When the GaAgCa$_{2}$N (010) surface (P2$_{1}$/m) (7.2 Å thin film) is calculated with r²SCAN+SOC, the work function is 2.8 eV.

When the NbTiSi (10$\bar{1}$0) surface (P$\bar{6}$2m) (11.7 Å thin film) is calculated with HISS+SOC, the work function is 4.0 eV.

When the Ga$_{2}$Au$_{8}$Sc (010) surface (P$\bar{1}$) (9.8 Å thin film) is calculated with HSE06, the work function is 4.9 eV.

When the NiCo$_{4}$Fe$_{5}$ (101) surface (P4/m) (10.3 Å thin film) is calculated with r²SCAN+rVV10, the work function is 4.2 eV.

We ran HSE06 on a (100)-oriented film of Ir$_{2}$YP$_{2}$ (~8 Å thick, indexed on the ordered crystal's axes, outermost Ir replaced by Pt) and found that its work function is 4.4 eV.

When the VTaGe (010) surface (Pnma) (6.8 Å thin film) is calculated with GGA-PBEsol, the work function is 4.2 eV.

When the PdV$_{4}$ (010) surface (Fmmm) (6.4 Å thin film) is calculated with HSE06, the work function is 5.0 eV.

When the Ru$_{2}$Cr (100) surface (C2/m) (18.5 Å thin film) is calculated with LDA, the work function is 4.8 eV.

When the YBa$_{2}$S$_{3}$ (11$\bar{2}$0) surface (P$\bar{3}$m1) (12.5 Å thin film) is calculated with LDA, the work function is 1.8 eV.

When the Pd$_{8}$BaP$_{2}$ (001) surface (C2/m) (22.5 Å thin film) is calculated with GGA-PBEsol, the work function is 4.9 eV.

When the (100) surface of BaIrCu (C2/m) (21.2 Å film) is calculated with r²SCAN+SOC, the work function is 2.4 eV.

When the Pt$_{4}$Mo (110) surface (I4/mmm) (5.8 Å thin film) is calculated with v2-sregTM, the work function is 5.3 eV.

We ran GGA-PBEsol on the Ti$_{6}$ZrGe$_{4}$ (0001) surface (R$\bar{3}$m) (7.0 Å thin film) and found that its work function is 4.7 eV.

When the Sn$_{4}$Co (100) surface (P4/nbm) (9.3 Å thin film) is calculated with r²SCAN+rVV10, the work function is 4.3 eV.

When the (0001) surface of ScAl2Si2 (P-3m1) (12.3 Å film) is calculated with GGA-PBEsol, the work function is 4.2 eV.

When the InPt$_{3}$Rh (001) surface (Cmcm) (3.9 Å thin film) is calculated with GGA-PBEsol, the work function is 5.1 eV.